Computed values

Hg4SeTe3 (Pmm2) | GGA-PBEsol | cell volume per atom: 33.0 A^3/atom